First-principles data

| formula | space group | system | theory | remark | result |
|---|---|---|---|---|---|
| tetragonal Er1 Ge2 Mn2 | I4/mmm, #139 | (1 0 0) surface, d_slab = 7.8 Å | PBEsol+DMFT | 4f levels left out | theoretical band gap 0.00 eV |
| monoclinic Fr4 Mg2 S3 Se1 | Cm, #8 | - | r²SCAN | - | energy of formation -1.46 eV per atom |
| chalcopyrite CuGaSe2 | I-42d, #122 | substitutional C impurity at the Se site, 1 of 20 replaced | r²SCAN | - | lattice constant a 5.562 Å; lattice constant c 10.96 Å; mean distance from the doped site to its 4 nearest neighbours 1.936 Å; change in volume per atom -2.830 % |
| monoclinic Ag5 Al4 Cu1 | Pm, #6 | substitutional Zn impurity at the Ag site (site 4 of 5), 1 of 20 replaced | r2SCAN+SOC | doubtful: it includes the strain energy of another functional's geometry | substitution energy 0.10 eV |
| trigonal Pu1 Rh9 Ta2 | P-3m1, #164 | - | GGA-PBEsol | - | density 14.45 g/cm³; mean distance to the nearest neighbour 2.720 Å; lattice constant a 5.491 Å; lattice constant c 6.742 Å; mean distance from Pu to its 12 nearest neighbours 2.767 Å; mean distance from Ta to its 12 nearest neighbours 2.738 Å |
| tetragonal Bi1 Sb1 U1 | P4/nmm, #129 | neutral Bi vacancy, 24-atom cell, μ_i = μ_i(pure element) | PET-OMat-S (machine-learned potential) | - | defect formation energy 0.92 eV |
| trigonal Al1 Cu3 | P3m1, #156 | - | r2SCAN-L | - | density of states within about 0.4 eV of the Fermi level 0.304 states/eV per atom |
| CeRu2Ge2 | I4/mmm | neutral Ce vacancy, 25-atom cell, from the pure elements | BEEF-vdW | doubtful: it includes the strain energy of another functional's geometry | defect formation energy 4.31 eV |
| Nb2TiGe2 | P4/mbm | - | r²SCAN | - | energy of formation -0.62 eV per atom |
| tetragonal Al5 Co1 Cu2 Ni2 | P4mm, #99 | (1 1 0) surface, d_slab = 8.2 Å | r2SCAN+rVV10 | - | work function 4.76 eV |
| orthorhombic Gd1 Li1 O2 | Pnma, #62 | - | r²SCAN | - | largest spin moment on one atom 6.749 μB |
| monoclinic Al7 Ga2 W2 | C2/m, #12 | (0 1 0) surface, d_slab = 12.2 Å | r2SCAN+SOC | - | density of states within about 0.2 eV of the Fermi level 0.475 states/eV per atom |